Relaxed structures from a DFT study of randomly placed Mg atoms on Ta sites in Ta (Im-3m); 6.0 per 100 lattice sites

They can include metastable forms, forms that only their symmetry keeps from distorting, and reference structures, such as a clean host or a free molecule. Many lattices were held, and may come from another functional. Learned potentials proposed many of the starting structures, and made any amorphous part.

A periodic cell (12 Mg and 188 Ta atoms), relaxed in PBEsol with the lattice free:
200
Lattice="-3.2748 -6.5572 -13.1206 3.2771 -13.1213 6.5631 -14.7507 -1.6401 4.9241" pbc="T T T"
Ta -4.902 -8.204 -11.48
Ta -6.609 -9.8 -9.789
Ta -3.23 -9.793 -9.805
Ta -6.491 -6.599 -9.794
Ta -3.295 -6.544 -9.831
Ta -1.592 -14.726 -8.162
Ta -8.186 -11.483 -8.181
Ta -4.917 -11.486 -8.207
Ta -1.638 -11.489 -8.202
Ta -14.754 -8.19 -8.213
Ta -11.475 -8.201 -8.186
Ta -8.185 -8.194 -8.188
Ta -4.897 -8.219 -8.179
Ta -4.902 -4.915 -8.192
Ta -6.546 -16.404 -6.556
Ta -3.253 -16.357 -6.564
Ta -3.274 -13.127 -6.558
Ta -9.838 -9.853 -6.568
Ta -6.562 -9.849 -6.561
Ta -3.267 -9.842 -6.574
Ta -13.156 -6.593 -6.593
Ta -9.787 -6.593 -6.631
Ta -3.272 -6.552 -6.554
Ta -6.563 -6.541 -6.565
Ta -13.058 -13.139 -6.509
Ta -9.898 -13.075 -6.514
Ta -6.527 -13.083 -6.516
Ta -16.41 -9.802 -6.499
Ta -13.063 -9.782 -6.518
Mg -4.913 -18.079 -4.907
Ta -8.203 -18.049 -4.922
Ta -1.641 -18.023 -4.923
Ta -14.757 -14.765 -4.913
Ta -11.464 -14.779 -4.911
Ta -8.196 -14.761 -4.931
Ta -4.917 -14.763 -4.915
Ta -1.631 -14.756 -4.921
Ta -14.761 -11.49 -4.927
Ta -11.484 -11.48 -4.903
Ta -8.194 -11.486 -4.912
Ta -1.646 -11.482 -4.917
Ta -4.912 -11.449 -4.909
Ta -14.754 -8.201 -4.918
Ta -11.448 -8.186 -4.883
Ta -8.197 -8.204 -4.897
Ta -4.924 -8.21 -4.932
Ta -1.65 -8.202 -4.925
Ta -8.215 -4.927 -4.892
Ta -4.908 -4.916 -4.923
Ta -1.638 -4.917 -4.908
Ta -9.819 -19.681 -3.264
Ta -13.12 -16.411 -3.269
Ta -9.816 -16.393 -3.268
Ta -3.268 -16.411 -3.261
Ta 0.016 -16.44 -3.318
Ta -13.128 -13.129 -3.297
Ta -9.827 -13.119 -3.296
Ta -6.537 -13.145 -3.294
Ta -3.307 -13.081 -3.305
Ta 0.029 -13.075 -3.333
Ta -6.551 -9.851 -3.278
Ta -16.381 -9.831 -3.275
Ta -13.121 -9.845 -3.303
Ta -9.832 -9.833 -3.272
Ta -3.281 -9.831 -3.289
Ta -16.377 -6.551 -3.282
Ta -3.318 -6.6 -3.323
Ta -6.543 -6.541 -3.289
Ta -6.56 -3.277 -3.285
Ta -3.323 -3.255 -3.347
Ta -6.595 -19.717 -3.213
Ta -6.583 -16.368 -3.23
Ta -13.158 -6.578 -3.247
Ta -9.791 -6.617 -3.236
Ta -11.483 -14.747 -1.651
Ta -11.513 -11.53 -1.667
Ta -8.145 -11.525 -1.684
Ta -1.677 -11.434 -1.668
Ta -11.538 -8.189 -1.728
Ta -8.098 -8.199 -1.697
Ta -4.931 -8.207 -1.658
Ta -11.508 -4.859 -1.681
Ta -8.159 -4.878 -1.671
Mg -1.633 -4.917 -1.665
Ta -14.764 -18.047 -1.627
Ta -11.469 -18.024 -1.645
Ta -8.192 -18.039 -1.635
Ta -4.912 -18.042 -1.638
Ta -14.738 -14.754 -1.613
Mg -1.619 -14.751 -1.622
Ta -8.211 -14.748 -1.622
Ta -4.889 -14.745 -1.639
Ta -14.747 -11.476 -1.625
Ta -4.915 -11.473 -1.631
Ta -14.744 -8.204 -1.618
Ta -1.646 -8.201 -1.631
Ta -14.749 -4.923 -1.624
Ta -4.92 -4.917 -1.631
Ta -1.632 -1.648 -1.646
Ta -6.508 -16.358 -0.054
Ta -13.087 -19.688 0.009
Ta -13.096 -16.401 0.012
Ta -9.869 -16.377 -0.037
Ta -3.324 -16.443 0.034
Ta -13.105 -13.109 0.002
Ta -9.818 -13.127 -0.014
Ta -6.549 -13.126 0.003
Ta -3.326 -13.09 0.038
Mg 0.011 -13.126 0.001
Ta -13.091 -9.845 -0.008
Mg -9.83 -9.842 -0.003
Ta -6.563 -9.838 0.013
Ta -3.256 -9.823 0.009
Ta 0.005 -9.822 0.004
Ta -13.091 -6.562 -0.009
Ta -3.343 -6.618 -0.002
Ta 0.06 -6.614 0.015
Mg -9.839 -6.55 -0.001
Ta -6.53 -6.543 0.011
Ta -9.836 -3.299 0.004
Ta -6.522 -3.279 0.004
Ta -3.352 -3.187 -0.003
Ta 0.055 -3.191 0.005
Ta -0.003 -0.017 0.007
Ta 0.04 -16.453 0.067
Ta -11.468 -18.047 1.631
Mg -8.183 -18.042 1.642
Ta -4.911 -14.752 1.646
Ta -11.476 -14.75 1.636
Ta -8.188 -14.742 1.643
Ta -14.743 -11.483 1.63
Ta -4.912 -11.465 1.647
Ta -1.716 -11.499 1.618
Ta -14.694 -8.245 1.579
Ta -1.685 -8.166 1.589
Ta -14.68 -4.881 1.609
Ta -4.909 -4.922 1.634
Mg -1.635 -4.898 1.65
Ta -8.189 -1.643 1.63
Ta -1.685 -14.776 1.682
Ta 1.663 -14.796 1.67
Ta -11.489 -11.508 1.681
Ta -8.176 -11.535 1.679
Ta -11.563 -8.187 1.717
Ta -8.097 -8.197 1.715
Ta -4.936 -8.206 1.652
Ta -11.512 -4.874 1.682
Ta -8.183 -4.87 1.662
Ta -4.919 -1.626 1.651
Ta -13.077 -16.46 3.222
Ta -6.594 -9.89 3.242
Ta -13.133 -3.213 3.245
Ta -9.891 -16.351 3.309
Ta -6.515 -16.36 3.309
Ta -13.103 -13.107 3.259
Ta -9.838 -13.136 3.285
Ta -6.549 -13.129 3.292
Ta -3.28 -13.102 3.292
Ta 0.003 -13.117 3.282
Ta -13.12 -9.849 3.286
Ta -9.826 -9.828 3.291
Ta -3.243 -9.849 3.276
Mg -0.017 -9.837 3.279
Ta -13.147 -6.578 3.253
Ta -9.775 -6.604 3.252
Ta -3.284 -6.564 3.287
Ta 0.004 -6.606 3.333
Ta -6.59 -6.49 3.259
Ta -9.778 -3.25 3.265
Ta -6.544 -3.27 3.293
Ta -11.512 -14.803 4.879
Ta -8.152 -14.814 4.898
Ta -4.928 -14.778 4.93
Ta -1.643 -14.74 4.912
Ta -11.494 -11.467 4.873
Ta -8.165 -11.455 4.887
Ta -4.919 -11.48 4.933
Ta 1.651 -11.502 4.94
Ta -11.492 -8.198 4.902
Ta -8.213 -8.208 4.911
Mg -4.956 -8.198 4.94
Mg -11.475 -4.921 4.931
Ta -8.202 -4.918 4.918
Ta -1.677 -11.518 4.958
Ta -1.666 -8.16 4.968
Ta -9.834 -16.393 6.55
Ta -3.328 -13.158 6.533
Ta 0.046 -13.178 6.547
Ta -13.063 -9.827 6.544
Ta -13.035 -13.115 6.563
Mg -9.837 -13.132 6.561
Ta -6.551 -13.094 6.569
Ta -6.608 -9.895 6.605
Ta -9.834 -9.839 6.573
Ta -13.159 -6.614 6.608
Ta -11.526 -14.786 8.228
Ta -8.149 -14.806 8.244
Ta -8.172 -11.467 8.247
Ta -11.483 -11.439 8.25
Ta -9.838 -13.119 9.846

A periodic cell (12 Mg and 188 Ta atoms), relaxed in PBEsol with the lattice free:
200
Lattice="0.0043 -6.5598 -13.1321 -13.1072 -6.5389 3.2768 -6.5673 13.1042 -6.5561" pbc="T T T"
Ta -6.605 6.527 -19.633
Ta -8.199 4.896 -18.047
Ta -16.388 -0.046 -16.374
Mg -13.107 -0.004 -16.388
Ta -9.854 0.015 -16.414
Ta -13.176 3.249 -16.383
Ta -6.563 3.268 -16.416
Ta -6.568 6.557 -16.394
Ta -9.81 3.238 -16.349
Ta -8.213 -1.658 -14.766
Ta -18.018 -1.638 -14.771
Ta -4.934 -1.646 -14.75
Ta -18.035 1.637 -14.788
Ta -8.194 1.612 -14.764
Ta -4.928 1.646 -14.774
Ta -11.485 4.912 -14.772
Ta -8.214 4.907 -14.787
Ta -4.926 4.911 -14.777
Ta -14.791 -1.68 -14.716
Ta -11.439 -1.683 -14.72
Ta -14.804 1.657 -14.721
Ta -11.446 1.677 -14.723
Ta -6.581 6.492 -13.17
Ta -13.135 -6.512 -13.095
Ta -9.783 -6.523 -13.091
Mg -6.548 -6.538 -13.113
Ta -3.154 -6.545 -13.131
Ta -16.42 -3.287 -13.121
Ta -13.122 -3.28 -13.119
Ta -9.818 -3.293 -13.1
Ta -6.568 -3.223 -13.066
Ta -3.249 -3.24 -13.07
Ta -16.402 0.007 -13.126
Ta -13.109 0.005 -13.137
Ta -9.837 0 -13.119
Ta -6.559 -0.001 -13.135
Ta -3.294 -0.015 -13.133
Ta -16.412 3.291 -13.126
Ta -13.114 3.275 -13.133
Ta -9.84 3.293 -13.122
Ta -6.564 3.269 -13.118
Ta -9.824 6.548 -13.134
Ta -8.225 -8.267 -11.475
Ta -14.755 -8.173 -11.485
Ta -11.463 -8.175 -11.522
Mg -4.902 -8.193 -11.497
Ta -14.77 -4.905 -11.473
Ta -11.46 -4.902 -11.493
Ta -8.199 -4.871 -11.45
Ta -1.629 -4.909 -11.477
Ta -14.74 -1.638 -11.51
Ta -11.479 -1.633 -11.489
Ta -8.203 -1.626 -11.465
Ta -4.916 -1.634 -11.482
Ta -18.03 1.645 -11.482
Ta -14.754 1.638 -11.499
Ta -11.483 1.638 -11.496
Ta -8.21 1.628 -11.494
Ta -4.923 1.622 -11.481
Ta -14.742 4.935 -11.496
Ta -11.48 4.922 -11.46
Ta -8.203 4.915 -11.487
Ta -4.924 4.909 -11.479
Ta -8.162 8.176 -11.545
Ta -4.87 -4.868 -11.425
Ta -9.822 -6.558 -9.865
Ta -13.101 -6.549 -9.864
Ta -16.364 -0.034 -9.874
Ta -9.837 0.007 -9.852
Ta -6.595 3.246 -9.879
Ta -16.367 3.306 -9.917
Ta -13.119 3.274 -9.851
Ta -9.832 3.252 -9.859
Ta -9.815 6.551 -9.854
Ta -13.154 -9.788 -9.85
Ta -9.812 -9.793 -9.805
Ta -6.572 -6.494 -9.802
Ta -3.247 -6.498 -9.823
Ta -16.396 -3.26 -9.84
Ta -13.104 -3.267 -9.841
Ta -9.852 -3.261 -9.831
Ta -6.555 -3.276 -9.842
Ta -3.26 -3.278 -9.848
Ta -13.123 0.007 -9.833
Ta -6.551 0.009 -9.829
Ta -3.281 0.013 -9.837
Ta -13.105 6.55 -9.841
Ta -6.658 6.542 -9.846
Ta -6.589 9.862 -9.781
Ta -14.802 4.868 -8.262
Ta -11.446 4.885 -8.261
Ta -14.743 -8.158 -8.186
Ta -11.47 -8.182 -8.219
Ta -8.184 -8.186 -8.212
Ta -14.733 -4.914 -8.225
Ta -11.472 -4.912 -8.214
Ta -8.21 -4.898 -8.209
Ta -4.906 -4.906 -8.19
Ta -1.613 -4.904 -8.193
Ta -14.758 -1.628 -8.215
Ta -11.473 -1.627 -8.209
Ta -8.184 -1.635 -8.193
Ta -4.914 -1.635 -8.184
Ta -1.646 -1.623 -8.201
Mg -18.044 1.649 -8.207
Ta -11.475 1.643 -8.201
Ta -8.203 1.638 -8.187
Ta -4.919 1.626 -8.206
Ta -14.738 1.658 -8.224
Ta -17.983 4.911 -8.222
Ta -8.225 4.905 -8.191
Mg -4.924 4.916 -8.205
Ta -8.157 8.137 -8.188
Ta -11.466 8.195 -8.232
Ta -4.945 8.18 -8.209
Ta -13.093 -9.819 -6.583
Ta -6.555 -6.565 -6.594
Ta -13.101 -6.543 -6.582
Ta -9.834 -6.548 -6.581
Ta -16.363 -3.281 -6.608
Ta -13.128 -3.275 -6.578
Ta -9.836 -3.277 -6.571
Ta -6.529 -3.274 -6.575
Ta -3.265 -3.293 -6.564
Ta -16.298 0.004 -6.578
Ta -13.133 -0.002 -6.566
Ta -9.855 -0.004 -6.562
Ta -6.557 0.013 -6.564
Ta -13.131 3.295 -6.568
Ta -9.831 3.268 -6.573
Ta -16.362 6.52 -6.606
Mg -13.127 6.537 -6.577
Ta -9.844 6.552 -6.556
Ta -9.824 9.79 -6.613
Ta -6.561 9.81 -6.566
Ta -3.275 0.015 -6.55
Ta -6.578 3.238 -6.512
Ta -3.273 3.244 -6.518
Ta -16.366 3.306 -6.538
Ta -6.568 6.577 -6.515
Ta -4.947 -4.962 -4.952
Ta -11.512 -1.654 -4.984
Ta -8.169 -1.69 -4.951
Ta -1.584 -1.649 -5.028
Ta -11.525 1.687 -4.954
Ta -11.459 -8.171 -4.937
Ta -14.762 -4.906 -4.932
Ta -11.468 -4.906 -4.934
Ta -8.162 -4.923 -4.945
Ta -14.745 -1.635 -4.92
Ta -4.939 -1.595 -4.944
Ta -4.922 1.608 -4.899
Ta -14.76 1.669 -4.935
Ta -8.173 1.654 -4.926
Ta -1.657 1.657 -4.938
Ta -11.412 4.817 -4.908
Ta -17.979 4.897 -4.894
Ta -14.838 4.885 -4.898
Ta -8.232 4.921 -4.921
Ta -4.949 4.905 -4.894
Ta -8.239 8.186 -4.914
Ta -4.94 8.187 -4.902
Ta -14.804 8.262 -4.903
Ta -11.384 8.25 -4.942
Ta -13.122 -9.763 -3.335
Ta -13.071 -6.51 -3.296
Ta -9.83 -6.547 -3.292
Ta -13.154 -3.289 -3.328
Ta -9.823 -3.302 -3.345
Ta -6.534 -3.276 -3.294
Mg -3.223 -3.265 -3.318
Ta -3.217 -0.061 -3.31
Ta -13.184 0.038 -3.331
Mg -9.838 -0.005 -3.277
Ta -6.59 -0.046 -3.305
Ta -16.406 3.26 -3.263
Ta -13.119 3.272 -3.28
Ta -9.847 3.277 -3.267
Ta -6.605 3.294 -3.303
Ta -3.239 3.34 -3.323
Ta -6.56 6.542 -3.28
Ta -3.294 6.544 -3.276
Ta -16.366 0.045 -3.246
Ta -8.225 -4.876 -1.714
Ta -11.418 -4.839 -1.69
Ta -8.115 -1.701 -1.673
Ta -4.91 -1.666 -1.669
Ta -14.753 -1.61 -1.659
Mg -11.494 -1.63 -1.642
Mg -4.902 1.635 -1.637
Ta -14.743 1.659 -1.625
Ta -11.512 1.688 -1.603
Ta -8.226 1.729 -1.617
Ta -1.69 1.671 -1.607
Ta -1.645 -1.624 -1.548
Mg -13.104 -6.538 0.001
Ta -6.583 -3.324 -0.033
Ta -13.231 -3.242 0.024
Ta -9.733 -3.25 -0.049
Mg -11.456 -4.886 1.619

A periodic cell (12 Mg and 188 Ta atoms), relaxed in PBEsol with the lattice free:
200
Lattice="-0.0073 -6.5644 13.1369 -0.0068 -13.1211 -6.5646 16.3721 0.0105 -0.004" pbc="T T T"
Ta -0.002 -13.107 -6.554
Ta 9.837 -13.127 -6.514
Ta 1.631 -11.477 -4.929
Mg 4.914 -11.476 -4.937
Ta 8.159 -11.497 -4.928
Ta 11.47 -11.484 -4.921
Ta 14.729 -11.475 -4.927
Ta -0.003 -13.127 -3.28
Ta 9.801 -13.108 -3.289
Ta 13.102 -13.096 -3.264
Ta 3.22 -9.807 -3.264
Ta 6.58 -9.797 -3.265
Ta 9.809 -9.839 -3.309
Mg 16.364 -6.544 -3.283
Ta 3.236 -13.137 -3.248
Ta 6.568 -13.14 -3.24
Ta 0.031 -9.878 -3.21
Ta 13.067 -9.87 -3.208
Ta 13.013 -6.577 -3.213
Ta 11.443 -14.773 -1.673
Ta 8.144 -4.97 -1.69
Ta 11.48 -4.916 -1.668
Ta 1.628 -14.79 -1.645
Ta 4.903 -14.77 -1.636
Ta 8.182 -14.773 -1.635
Ta 14.728 -14.761 -1.648
Ta 1.648 -11.493 -1.648
Ta 4.911 -11.476 -1.629
Ta 8.176 -11.466 -1.618
Ta 11.428 -11.5 -1.642
Ta 14.724 -11.475 -1.635
Ta 1.665 -8.209 -1.614
Ta 4.901 -8.201 -1.628
Ta 8.186 -8.172 -1.627
Ta 11.428 -8.196 -1.627
Ta 14.684 -8.232 -1.604
Ta 1.681 -4.868 -1.612
Ta 4.913 -4.922 -1.642
Ta 14.675 -4.865 -1.605
Ta 0.035 -9.845 -0.105
Ta 13.009 -9.843 -0.065
Ta 13.047 -6.502 -0.057
Ta 6.541 -16.391 0.015
Ta 9.808 -16.401 0.029
Ta 13.102 -16.394 0.017
Ta 16.353 -16.374 0.015
Ta 0.038 -13.169 -0.04
Ta 13.046 -13.17 -0.022
Ta 3.252 -13.127 -0.012
Ta 6.535 -13.128 -0.01
Ta 9.829 -13.122 -0.003
Ta 3.268 -9.851 0.008
Ta 6.553 -9.855 -0.019
Ta 9.822 -9.843 0.007
Ta 9.817 -6.551 0
Ta 0.018 -6.501 -0.04
Ta 3.253 -6.542 -0.017
Ta 6.543 -6.546 -0.009
Ta 3.277 -3.264 0.014
Ta 6.556 -3.253 -0.021
Mg 9.807 -3.279 0.02
Ta 13.085 -3.26 0.012
Ta 16.366 -3.256 -0.015
Ta 6.558 -0.114 -0.003
Ta 4.936 -8.193 1.535
Ta 1.646 -14.771 1.645
Ta 11.451 -14.766 1.631
Ta 14.736 -14.751 1.631
Ta 4.892 -14.741 1.635
Ta 8.158 -14.746 1.638
Ta 4.884 -11.512 1.623
Ta 8.197 -11.514 1.61
Ta 11.453 -11.468 1.637
Mg 14.752 -11.469 1.631
Ta 1.608 -8.226 1.558
Ta 11.437 -8.178 1.632
Mg 14.722 -8.173 1.621
Ta 8.185 -8.149 1.612
Ta 1.582 -4.879 1.588
Ta 4.965 -4.901 1.603
Ta 14.728 -4.915 1.64
Ta 1.631 -1.639 1.641
Ta 14.728 -1.624 1.647
Ta 1.626 -11.472 1.654
Ta 8.132 -4.976 1.698
Ta 11.501 -4.959 1.692
Ta 4.908 -1.665 1.657
Ta 8.146 -1.603 1.687
Ta 11.507 -1.607 1.697
Ta 9.797 -16.407 3.171
Ta 9.795 -13.088 3.245
Ta 3.282 -16.406 3.296
Ta 6.507 -16.39 3.256
Ta 13.121 -16.4 3.266
Ta 16.347 -16.38 3.287
Ta 0.037 -13.221 3.306
Ta 13.064 -13.155 3.258
Ta 3.262 -13.12 3.282
Ta 6.554 -13.131 3.29
Ta 9.853 -9.855 3.291
Ta 0.133 -9.755 3.29
Ta 3.235 -9.837 3.271
Mg 6.54 -9.833 3.292
Ta 12.971 -9.799 3.298
Mg 3.273 -6.556 3.265
Ta 6.522 -6.576 3.294
Ta 9.83 -6.564 3.294
Ta 0.01 -6.532 3.337
Ta 13.064 -6.542 3.339
Ta 3.269 -3.273 3.274
Ta 6.539 -3.267 3.286
Ta 9.817 -3.278 3.289
Ta 13.106 -3.289 3.284
Ta 16.367 -3.288 3.273
Ta 1.613 -18.057 4.915
Ta 4.916 -18.037 4.94
Mg 8.173 -18.047 4.927
Ta 11.418 -18.041 4.923
Ta 14.733 -18.044 4.934
Ta 1.651 -14.775 4.921
Ta 8.203 -14.75 4.907
Mg 11.418 -14.787 4.931
Ta 4.9 -14.746 4.915
Ta 14.699 -14.733 4.948
Ta 1.641 -11.471 4.92
Ta 11.46 -11.488 4.921
Mg 14.739 -11.454 4.895
Ta 11.432 -8.17 4.93
Ta 14.742 -8.207 4.923
Ta 8.176 -4.927 4.893
Ta 11.456 -4.908 4.931
Ta 14.739 -4.897 4.927
Ta 4.885 -11.517 4.958
Ta 8.21 -11.522 4.958
Ta 1.628 -8.207 4.963
Ta 4.907 -8.196 5.029
Ta 8.213 -8.168 4.968
Ta 1.597 -4.876 4.966
Ta 4.942 -4.892 4.956
Ta 0.038 -16.431 6.547
Ta 3.248 -16.388 6.509
Ta 0.092 -13.153 6.522
Ta 13.08 -19.645 6.578
Ta 13.067 -16.482 6.552
Ta 6.559 -16.304 6.562
Ta 3.244 -13.132 6.574
Ta 6.552 -13.142 6.566
Ta 9.826 -13.096 6.619
Ta 13.011 -13.074 6.581
Ta 6.556 -9.857 6.57
Ta 9.836 -9.851 6.554
Ta 0.045 -9.796 6.592
Ta 3.257 -9.835 6.557
Ta 13.031 -9.781 6.554
Ta 9.826 -6.551 6.582
Ta 13.096 -6.581 6.562
Ta 16.354 -6.572 6.561
Ta 3.269 -6.541 6.586
Ta 6.556 -6.548 6.579
Ta 3.276 -3.287 6.572
Ta 9.788 -16.4 6.662
Ta 1.672 -14.809 8.182
Ta 8.162 -14.759 8.214
Ta 11.468 -14.762 8.216
Mg 14.711 -14.785 8.206
Ta 4.899 -14.748 8.225
Ta 1.661 -11.45 8.17
Ta 4.914 -11.468 8.194
Ta 8.159 -11.463 8.21
Ta 11.462 -11.474 8.229
Mg 14.727 -11.448 8.244
Ta 1.64 -8.195 8.224
Ta 4.898 -8.22 8.182
Ta 8.178 -8.207 8.205
Ta 11.458 -8.203 8.226
Ta 14.732 -8.192 8.228
Ta 1.623 -4.928 8.204
Ta 4.909 -4.919 8.195
Ta 8.174 -4.927 8.197
Ta 11.47 -4.922 8.204
Ta 14.734 -4.923 8.21
Ta 3.28 -13.131 9.823
Ta 6.546 -13.138 9.834
Ta 9.816 -13.125 9.833
Ta 3.259 -9.846 9.847
Ta 9.816 -9.821 9.843
Ta 6.49 -6.577 9.815
Ta 9.853 -6.576 9.809
Ta 13.092 -6.54 9.846
Ta 0.034 -9.797 9.899
Ta 6.533 -9.833 9.859
Ta 13.058 -9.79 9.918
Ta 3.286 -6.55 9.878
Ta 16.358 -6.546 9.851
Ta 8.151 -8.184 11.431
Ta 1.628 -8.203 11.5
Ta 4.908 -8.21 11.479
Ta 14.719 -8.181 11.509
Ta 11.469 -8.142 11.482
Ta 3.248 -6.603 13.089
